r²SCAN predicts that a complex of Hf on the In site and Ga on the In site (HfIn–GaIn) in bixbyite indium(III) oxide (Ia-3, cubic) (charge +1, on the In site with 6 O at 2.18 Å and the In site with 6 O at 2.13 to 2.23 Å) has a Bader charge of In (one atom 4.5 Å from the defect's centre) of 1.93 e, a Bader charge of In (one atom 4.7 Å from the defect's centre) of 1.93 e and a Bader charge of In (one atom 5.3 Å from the defect's centre) of 1.94 e. r²SCAN on r²SCAN+rVV10 geometries predicts that an In atom (bonded to 3 C, and to O of the surface) of intact adsorbed InMe3 on amorphous Si2N2O terminated with 1.7 NH2, 3.4 OH and 3.4 NH per nm² (coverage 0.85 per nm²) (remark: one small patch, and a learned potential made the glass; the surface is metastable, as it has a lower form) has a Bader charge of In (ground state) of 1.27 e, a Bader charge of In (with the core hole, counting its charge) of 1.65 e and an adsorbate's gain of Bader electrons with the core hole (which overstates the charge transfer) of 0.12. r²SCAN gives a complex of a P antisite on the In site and a P antisite on the In site (PIn–PIn) in indium(III) phosphide (charge -2) a Bader charge of In (one atom 3.8 Å from the defect's centre) of 0.85 e, a Bader charge of In (one atom 3.9 Å from the defect's centre) of 0.78 e, a Bader charge of P (one atom 4.0 Å from the defect's centre) of -0.65 e, a Bader charge of P (one atom 4.1 Å from the defect's centre) of -0.65 e, a Bader charge of In (mean over 4 atoms 4.8 Å from the defect's centre) of 0.83 e and a Bader charge of P (one atom 4.9 Å from the defect's centre) of -0.83 e. r²SCAN gives indium interstitial in amorphous Ru46W28N26 (relaxed from the largest voids, mean over sites) (remark: a learned potential made the glass) a Bader charge of In (at the easiest hop's saddle) of 0.60 e, a Bader volume of In (at the easiest hop's saddle) of 16.8 Å³, a magnetic moment of In (at the easiest hop's saddle) of 0 μB and a distance from In to its nearest atom (at the easiest hop's saddle) of 2.44 Å. r²SCAN predicts that In diffusion by exchange with a vacancy in cubic ruthenium aluminide (Pm-3m, cubic) (on Al's site, paired with a vacancy of Al) (remark: a structure wasn't relaxed in its final electronic state) has a Bader charge of In (at the transition state) of 0.51 e, a magnetic moment of In (at the transition state) of 0 μB, a relaxation volume (at the transition state) of 8.4 Å³, a shortest In-Ru distance (at the transition state) of 2.64 Å and a shortest In-Al distance (at the transition state) of 2.97 Å. r²SCAN predicts that an extra In atom in amorphous Zn2SiO4 (charge +3, mean over cells) (remark: a learned potential made the glass) has a Bader charge of In (at the start of migration) of 2.05 e, a net spin moment (at the start of migration) of 0.0 μB, a distance from In to its nearest atom (at the start of migration) of 2.05 Å and a strain energy of the glass (at the start of migration) of 5.43 eV. r²SCAN on r²SCAN+rVV10 geometries gives an In atom (bonded to 3 C, and to O of the surface) of intact adsorbed InMe3 on clean (-111)-oriented monoclinic ZrO2 surface (coverage 0.75 per nm²) a Bader charge of In (ground state) of 1.34 e, a Bader charge of In (with the core hole, counting its charge) of 1.71 e and an adsorbate's gain of Bader electrons with the core hole (which overstates the charge transfer) of 0.18. r²SCAN predicts that In on Rh's site in RhAl (Pm-3m) has a Bader charge of In of -0.41 e, a magnetic moment of In of 0 μB, a relaxation volume of 10.4 Å³, a shortest In-Al distance of 2.70 Å and a shortest In-Rh distance of 2.96 Å. r²SCAN gives In diffusion by exchange with a vacancy in orthorhombic titanium disilicide (Cmcm, orthorhombic) (on Si's site, paired with a vacancy of Si, axes a < c < b) a Bader charge of In (at the transition state) of -0.01 e, a magnetic moment of In (at the transition state) of 0 μB, a relaxation volume (at the transition state) of 4.9 Å³, a shortest In-Si distance (at the transition state) of 2.59 Å and a shortest In-Ti distance (at the transition state) of 2.73 Å. r²SCAN gives In on Ge's site next to S on Ge's site in diamond-cubic Ge (Fd-3m) (at the measured lattice, charge +1, atom: In with 3 Ge at 2.56 Å and 1 S at 2.68 Å, part of the defect) a Bader charge of In (ground state) of 0.54 e. r²SCAN on r²SCAN+rVV10 geometries predicts that an In atom (bonded to 3 C, and to 3 Cu of the surface) of intact adsorbed (3-dimethylaminopropyl)dimethylindium on clean Cu(111) surface (coverage 1.14 per nm²) (remark: partly dissociated, with a bond stretched by over 18%; at best metastable, as a reacted form is lower) has a Bader charge of In (ground state) of 1.02 e, a Bader charge of In (with the core hole, counting its charge) of 1.17 e and an adsorbate's gain of Bader electrons with the core hole (which overstates the charge transfer) of 0.76.